Simulation summary

Within r²SCAN + harmonic transition-state theory, Cl migration by the interstitial mechanism in MoSi2 (I4/mmm) (on the way Cl takes a site of Si and pushes that atom out, in the fastest direction, within the (001) plane, under 1 bar each of HCl and H2, as if the solution stayed dilute and no compound formed) (remark: not checked against measurements; one saddle of the network is mostly a move of host atoms, with an assumed prefactor) is found to have a log₁₀ of the permeability Φ (atoms m⁻¹ s⁻¹) at 100 °C of -124.3, a log₁₀ of the permeability Φ (atoms m⁻¹ s⁻¹) at 400 °C of -61.1 and a log₁₀ of the permeability Φ (atoms m⁻¹ s⁻¹) at 800 °C of -31.7.

Carbon diffusing interstitially in cubic CoTi (#221) (in 1 bar CH₄ + 1 bar H₂, dilute limit assumed, compound phases excluded) was studied in r²SCAN+rVV10 + harmonic transition-state theory on rescaled r²SCAN geometries and vibrations (remark: not checked against measurements; run without spin, though r2SCAN and PBEsol would make the crystal ferromagnetic; the whole cell distorts at a saddle, so it may depend much on the cell's size; reaching this path from the most stable site may cost more; beyond the dilute limit, so only a formal value), where its log₁₀ of the permeability Φ (atoms m⁻¹ s⁻¹) at 100 °C equals 16.5, its log₁₀ of the permeability Φ (atoms m⁻¹ s⁻¹) at 400 °C equals 22.0 and its log₁₀ of the permeability Φ (atoms m⁻¹ s⁻¹) at 800 °C equals 24.8.

Iodine diffusing interstitially in cubic Pd (#225) (p(I2) = 1 bar, dilute-solution approximation, compound formation neglected) was studied in r²SCAN + harmonic transition-state theory (remark: not checked against measurements; run without spin, though r2SCAN would give the crystal moments; the small cell strains the interstitial, raising its energy; the small cell strains the saddle, raising its energy; one saddle of the network is mostly a move of host atoms, with an assumed prefactor), where its log₁₀ of the permeability Φ (atoms m⁻¹ s⁻¹) at 100 °C equals -45.5, its log₁₀ of the permeability Φ (atoms m⁻¹ s⁻¹) at 400 °C equals -17.0 and its log₁₀ of the permeability Φ (atoms m⁻¹ s⁻¹) at 800 °C equals -3.7.

Boron diffusing interstitially in trigonal V₂N (#162) (fastest diffusion direction, in the (001) plane, p(B₂H₆) = p(H₂) = 1 bar, assuming a dilute solution and no compound formation) was studied in PBEsol + harmonic transition-state theory on rescaled r²SCAN geometries and vibrations (remark: not checked against measurements; the lowest interstitial has a host atom off its site, which may take a high barrier to reach; in the undisturbed crystal it would dissolve less, bind to vacancies more strongly and perhaps move faster; one saddle of the network is mostly a move of host atoms, with an assumed prefactor), where its log₁₀ of the permeability Φ (atoms m⁻¹ s⁻¹) at 100 °C equals -11.9.

Bromine diffusing interstitially in orthorhombic MoN (#62) (kick-out configuration with Br in place of N at the energy minimum, transport along the fastest axis [010], HBr/H₂ atmosphere with 1 bar of each gas, hypothetical dilute solution with no compound forming) was studied in r²SCAN + harmonic transition-state theory (remark: not checked against measurements; the defect's cell may have distorted, which slightly raises its energy; the small cell strains the interstitial, raising its energy; the small cell strains the saddle, raising its energy; the barrier along one axis is at rougher settings; one hop wasn't confirmed by a DFT saddle, so a barrier may be higher; a lower path may have been missed), where its log₁₀ of the permeability Φ (atoms m⁻¹ s⁻¹) at 100 °C equals -163.8, its log₁₀ of the permeability Φ (atoms m⁻¹ s⁻¹) at 400 °C equals -83.6 and its log₁₀ of the permeability Φ (atoms m⁻¹ s⁻¹) at 800 °C equals -46.4.

Within r²SCAN+rVV10 + harmonic transition-state theory on rescaled r²SCAN geometries and vibrations, F migration by the interstitial mechanism in Ti2AlC (P63/mmc) (in the fastest direction, within the (001) plane, under 1 bar each of HF and H2, as if the solution stayed dilute and no compound formed) (remark: not checked against measurements; one saddle of the network is mostly a move of host atoms, with an assumed prefactor; beyond the dilute limit, so only a formal value) is found to have a log₁₀ of the permeability Φ (atoms m⁻¹ s⁻¹) at 100 °C of 12.0, a log₁₀ of the permeability Φ (atoms m⁻¹ s⁻¹) at 400 °C of 14.6 and a log₁₀ of the permeability Φ (atoms m⁻¹ s⁻¹) at 800 °C of 16.0.

Nitrogen diffusing interstitially in cubic Ag (#225) (p(N₂) = 1 bar, dilute-solution approximation, compound formation neglected) was studied in RPBE + harmonic transition-state theory on rescaled r²SCAN geometries and vibrations (remark: the same calculation in r2SCAN missed its lab check on diffusivities), where its log₁₀ of the permeability Φ (atoms m⁻¹ s⁻¹) at 100 °C equals -36.1, its log₁₀ of the permeability Φ (atoms m⁻¹ s⁻¹) at 400 °C equals -11.8 and its log₁₀ of the permeability Φ (atoms m⁻¹ s⁻¹) at 800 °C equals -0.5.

Bromine diffusing interstitially in cubic Al (#225) (in 1 bar HBr + 1 bar H₂, dilute limit assumed, compound phases excluded) was studied in r²SCAN+rVV10 + harmonic transition-state theory on rescaled r²SCAN geometries and vibrations (remark: not checked against measurements; the small cell strains the interstitial, raising its energy; the small cell strains the saddle, raising its energy; the barrier differs much at the rougher settings that chose the path), where its log₁₀ of the permeability Φ (atoms m⁻¹ s⁻¹) at 100 °C equals -58.6, its log₁₀ of the permeability Φ (atoms m⁻¹ s⁻¹) at 400 °C equals -24.6 and its log₁₀ of the permeability Φ (atoms m⁻¹ s⁻¹) at 800 °C equals -8.8.

F migration by the interstitial mechanism in Ta5N6 (P63/mcm) (in the fastest direction, along [001], under 1 bar of F2, as if the solution stayed dilute and no compound formed) was studied in RPBE + harmonic transition-state theory on rescaled r²SCAN geometries and vibrations (remark: not checked against measurements; the real crystal is probably full of vacancies, unlike this ideal one; one saddle of the network is mostly a move of host atoms, with an assumed prefactor), where its log₁₀ of the permeability Φ (atoms m⁻¹ s⁻¹) at 100 °C equals -19.1, its log₁₀ of the permeability Φ (atoms m⁻¹ s⁻¹) at 400 °C equals -2.8 and its log₁₀ of the permeability Φ (atoms m⁻¹ s⁻¹) at 800 °C equals 4.8.

Bromine diffusing interstitially in cubic TaC (#225) (Br on the C sublattice in equilibrium, displaced C ejected, ambient 1 bar HBr plus 1 bar H₂, dilute-limit, compound formation neglected) was studied in PBEsol + harmonic transition-state theory on rescaled r²SCAN geometries and vibrations (remark: not checked against measurements; the small cell strains the interstitial, raising its energy; the small cell strains the saddle, raising its energy; a lower path may have been missed), where its log₁₀ of the permeability Φ (atoms m⁻¹ s⁻¹) at 100 °C equals -189.8, its log₁₀ of the permeability Φ (atoms m⁻¹ s⁻¹) at 400 °C equals -97.8 and its log₁₀ of the permeability Φ (atoms m⁻¹ s⁻¹) at 800 °C equals -55.0.

Iodine diffusing interstitially in cubic TiC (#225) (I replacing C at rest, the C atom kicked out, gas reference I2 at 1 bar, dilute, no compounds formed) was studied in r²SCAN+rVV10 + harmonic transition-state theory on rescaled r²SCAN geometries and vibrations (remark: not checked against measurements; the small cell strains the interstitial, raising its energy; the small cell strains the saddle, raising its energy; a lower path may have been missed), where its log₁₀ of the permeability Φ (atoms m⁻¹ s⁻¹) at 100 °C equals -192.2, its log₁₀ of the permeability Φ (atoms m⁻¹ s⁻¹) at 400 °C equals -98.4 and its log₁₀ of the permeability Φ (atoms m⁻¹ s⁻¹) at 800 °C equals -54.8.

Within r²SCAN+rVV10 + harmonic transition-state theory on rescaled r²SCAN geometries and vibrations, nitrogen diffusing interstitially in cubic NiSi₂ (#225) (in 1 bar NH₃ + 1 bar H₂, dilute limit assumed, compound phases excluded) (remark: not checked against measurements) is found to have a log₁₀ of the permeability Φ (atoms m⁻¹ s⁻¹) at 100 °C of -8.9, a log₁₀ of the permeability Φ (atoms m⁻¹ s⁻¹) at 400 °C of 6.2 and a log₁₀ of the permeability Φ (atoms m⁻¹ s⁻¹) at 800 °C of 13.1.

Within RPBE + harmonic transition-state theory on rescaled r²SCAN geometries and vibrations, S migration by the interstitial mechanism in TiAlN2 (I41/amd) (at rest S takes a site of N and pushes that atom out, in the fastest direction, within the (001) plane, under 1 bar of S2, as if the solution stayed dilute and no compound formed) (remark: not checked against measurements; the small cell strains the interstitial, raising its energy; the small cell strains the saddle, raising its energy; one saddle of the network is mostly a move of host atoms, with an assumed prefactor; a lower path may have been missed) is found to have a log₁₀ of the permeability Φ (atoms m⁻¹ s⁻¹) at 100 °C of -98.9, a log₁₀ of the permeability Φ (atoms m⁻¹ s⁻¹) at 400 °C of -47.3 and a log₁₀ of the permeability Φ (atoms m⁻¹ s⁻¹) at 800 °C of -23.2.

Within PBEsol + harmonic transition-state theory on rescaled r²SCAN geometries and vibrations, boron diffusing interstitially in hexagonal NbSi₂ (#180) (fastest diffusion direction, in the (001) plane, p(B₂H₆) = p(H₂) = 1 bar, assuming a dilute solution and no compound formation) (remark: not checked against measurements; beyond the dilute limit, so only a formal value) is found to have a log₁₀ of the permeability Φ (atoms m⁻¹ s⁻¹) at 400 °C of 5.1 and a log₁₀ of the permeability Φ (atoms m⁻¹ s⁻¹) at 800 °C of 13.7.

Within r²SCAN+rVV10 + harmonic transition-state theory on rescaled r²SCAN geometries and vibrations, P migration by the interstitial mechanism in RuO2 (P42/mnm) (in the fastest direction, within the (001) plane, under 1 bar of P2, as if the solution stayed dilute and no compound formed) (remark: not checked against measurements; run without spin, though r2SCAN would give the crystal moments; one saddle of the network is mostly a move of host atoms, with an assumed prefactor; a lower path may have been missed; beyond the dilute limit, so only a formal value) is found to have a log₁₀ of the permeability Φ (atoms m⁻¹ s⁻¹) at 100 °C of 8.5, a log₁₀ of the permeability Φ (atoms m⁻¹ s⁻¹) at 400 °C of 12.2 and a log₁₀ of the permeability Φ (atoms m⁻¹ s⁻¹) at 800 °C of 14.0.

Chlorine diffusing interstitially in cubic Mo₃Si (#223) (p(Cl₂) = 1 bar, dilute-solution approximation, compound formation neglected) was studied in PBEsol + harmonic transition-state theory on rescaled r²SCAN geometries and vibrations (remark: not checked against measurements; one hop wasn't confirmed by a DFT saddle, so a barrier may be higher), where its log₁₀ of the permeability Φ (atoms m⁻¹ s⁻¹) at 100 °C equals -82.4, its log₁₀ of the permeability Φ (atoms m⁻¹ s⁻¹) at 400 °C equals -38.1 and its log₁₀ of the permeability Φ (atoms m⁻¹ s⁻¹) at 800 °C equals -17.5.

Sulfur diffusing interstitially in cubic RhAl (#221) (p(S₂) = 1 bar, dilute-solution approximation, compound formation neglected) was studied in r²SCAN+rVV10 + harmonic transition-state theory on rescaled r²SCAN geometries and vibrations (remark: not checked against measurements; the small cell strains the interstitial, raising its energy; the small cell strains the saddle, raising its energy), where its log₁₀ of the permeability Φ (atoms m⁻¹ s⁻¹) at 100 °C equals -59.5, its log₁₀ of the permeability Φ (atoms m⁻¹ s⁻¹) at 400 °C equals -25.2 and its log₁₀ of the permeability Φ (atoms m⁻¹ s⁻¹) at 800 °C equals -9.2.

Within RPBE + harmonic transition-state theory on rescaled r²SCAN geometries and vibrations, nitrogen diffusing interstitially in hexagonal Ti₅Si₃ (#193) (∥ [001] (fastest axis), P_N₂ = 1 bar, hypothetical dilute solid solution with no compound formed) (remark: not checked against measurements; beyond the dilute limit, so only a formal value) is found to have a log₁₀ of the permeability Φ (atoms m⁻¹ s⁻¹) at 100 °C of 21.3, a log₁₀ of the permeability Φ (atoms m⁻¹ s⁻¹) at 400 °C of 19.5 and a log₁₀ of the permeability Φ (atoms m⁻¹ s⁻¹) at 800 °C of 18.8.

Within PBEsol + harmonic transition-state theory on rescaled r²SCAN geometries and vibrations, nitrogen diffusing interstitially in hexagonal MoP (#187) (fastest diffusion direction, in the (001) plane, p(NH₃) = p(H₂) = 1 bar, assuming a dilute solution and no compound formation) (remark: not checked against measurements) is found to have a log₁₀ of the permeability Φ (atoms m⁻¹ s⁻¹) at 100 °C of -50.2, a log₁₀ of the permeability Φ (atoms m⁻¹ s⁻¹) at 400 °C of -17.2 and a log₁₀ of the permeability Φ (atoms m⁻¹ s⁻¹) at 800 °C of -1.7.

Boron diffusing interstitially in hexagonal VSi₂ (#180) (along [001], the fastest diffusion direction, p(B₂H₆) = p(H₂) = 1 bar, assuming a dilute solution and no compound formation) was studied in r²SCAN+rVV10 + harmonic transition-state theory on rescaled r²SCAN geometries and vibrations (remark: not checked against measurements; reaching this path from the most stable site may cost more; beyond the dilute limit, so only a formal value), where its log₁₀ of the permeability Φ (atoms m⁻¹ s⁻¹) at 800 °C equals 10.9.

Within PBEsol + harmonic transition-state theory on rescaled r²SCAN geometries and vibrations, phosphorus diffusing interstitially in cubic OsAl (#221) (p(P2) = 1 bar, dilute-solution approximation, compound formation neglected) (remark: not checked against measurements) is found to have a log₁₀ of the permeability Φ (atoms m⁻¹ s⁻¹) at 100 °C of -22.3, a log₁₀ of the permeability Φ (atoms m⁻¹ s⁻¹) at 400 °C of -4.5 and a log₁₀ of the permeability Φ (atoms m⁻¹ s⁻¹) at 800 °C of 3.9.

Boron diffusing interstitially in cubic Au (#225) (in 1 bar B₂H₆ + 1 bar H₂, dilute limit assumed, compound phases excluded) was studied in r²SCAN+rVV10 + harmonic transition-state theory on rescaled r²SCAN geometries and vibrations (remark: the same calculation in r2SCAN missed its lab check on diffusivities), where its log₁₀ of the permeability Φ (atoms m⁻¹ s⁻¹) at 100 °C equals -3.9, its log₁₀ of the permeability Φ (atoms m⁻¹ s⁻¹) at 400 °C equals 10.3 and its log₁₀ of the permeability Φ (atoms m⁻¹ s⁻¹) at 800 °C equals 17.0.

Oxygen diffusing interstitially in hexagonal TaSi₂ (#180) (along the fastest axis, which lies in the (001) plane, O₂ pressure of 1 bar, dilute-solution approximation, ignoring compound phases) was studied in RPBE + harmonic transition-state theory on rescaled r²SCAN geometries and vibrations (remark: not checked against measurements; reaching this path from the most stable site may cost more), where its log₁₀ of the permeability Φ (atoms m⁻¹ s⁻¹) at 100 °C equals 5.9, its log₁₀ of the permeability Φ (atoms m⁻¹ s⁻¹) at 400 °C equals 11.2 and its log₁₀ of the permeability Φ (atoms m⁻¹ s⁻¹) at 800 °C equals 13.7.

Phosphorus diffusing interstitially in hexagonal TaN (#187) (stable site: P in place of N, N pushed out, fastest path inside the (001) plane, 1 bar partial pressure of P2, dilute, no compound forming) was studied in PBEsol + harmonic transition-state theory on rescaled r²SCAN geometries and vibrations (remark: not checked against measurements; the small cell strains the interstitial, raising its energy; the small cell strains the saddle, raising its energy; a lower path may have been missed), where its log₁₀ of the permeability Φ (atoms m⁻¹ s⁻¹) at 100 °C equals -110.8, its log₁₀ of the permeability Φ (atoms m⁻¹ s⁻¹) at 400 °C equals -53.5 and its log₁₀ of the permeability Φ (atoms m⁻¹ s⁻¹) at 800 °C equals -27.1.

Within r²SCAN+rVV10 + harmonic transition-state theory on rescaled r²SCAN geometries and vibrations, bromine diffusing interstitially in orthorhombic NiSi (#62) (kick-out configuration with Br in place of Si at the energy minimum, transport along the fastest axis [010], 1 bar Br₂ atmosphere, hypothetical dilute solution with no compound forming) (remark: not checked against measurements; the small cell strains the interstitial, raising its energy; the small cell strains the saddle, raising its energy; one saddle of the network is mostly a move of host atoms, with an assumed prefactor; reaching this path from the most stable site may cost more) is found to have a log₁₀ of the permeability Φ (atoms m⁻¹ s⁻¹) at 100 °C of -82.8, a log₁₀ of the permeability Φ (atoms m⁻¹ s⁻¹) at 400 °C of -38.3 and a log₁₀ of the permeability Φ (atoms m⁻¹ s⁻¹) at 800 °C of -17.6.

Within PBEsol + harmonic transition-state theory on rescaled r²SCAN geometries and vibrations, S migration by the interstitial mechanism in WC (P-6m2) (at rest S takes a site of C and pushes that atom out, in the fastest direction, within the (001) plane, under 1 bar each of H2S and H2, as if the solution stayed dilute and no compound formed) (remark: not checked against measurements; the small cell strains the saddle, raising its energy; a lower path may have been missed) is found to have a log₁₀ of the permeability Φ (atoms m⁻¹ s⁻¹) at 100 °C of -112.2, a log₁₀ of the permeability Φ (atoms m⁻¹ s⁻¹) at 400 °C of -53.4 and a log₁₀ of the permeability Φ (atoms m⁻¹ s⁻¹) at 800 °C of -26.0.

Within r²SCAN+rVV10 + harmonic transition-state theory on rescaled r²SCAN geometries and vibrations, chlorine diffusing interstitially in tetragonal Ti₂CN (#141) (kick-out configuration with Cl in place of C at the energy minimum, transport along the fastest axis [001], HCl/H₂ atmosphere with 1 bar of each gas, hypothetical dilute solution with no compound forming) (remark: not checked against measurements; the lowest interstitial has a host atom off its site, which may take a high barrier to reach; in the undisturbed crystal it would dissolve less, bind to vacancies much more strongly and perhaps move faster; the small cell strains the interstitial, raising its energy; the small cell strains the saddle, raising its energy; a lower path may have been missed; reaching this path from the most stable site may cost more) is found to have a log₁₀ of the permeability Φ (atoms m⁻¹ s⁻¹) at 100 °C of -143.0, a log₁₀ of the permeability Φ (atoms m⁻¹ s⁻¹) at 400 °C of -71.8 and a log₁₀ of the permeability Φ (atoms m⁻¹ s⁻¹) at 800 °C of -38.7.

Bromine diffusing interstitially in cubic AuAl₂ (#225) (in 1 bar HBr + 1 bar H₂, dilute limit assumed, compound phases excluded) was studied in RPBE + harmonic transition-state theory on rescaled r²SCAN geometries and vibrations (remark: not checked against measurements; the lowest interstitial has a host atom off its site, which may take a high barrier to reach; in the undisturbed crystal it would dissolve less, bind to vacancies much more strongly and perhaps move faster; the barrier differs much at the rougher settings that chose the path; reaching this path from the most stable site may cost more), where its log₁₀ of the permeability Φ (atoms m⁻¹ s⁻¹) at 100 °C equals -39.4, its log₁₀ of the permeability Φ (atoms m⁻¹ s⁻¹) at 400 °C equals -14.1 and its log₁₀ of the permeability Φ (atoms m⁻¹ s⁻¹) at 800 °C equals -2.4.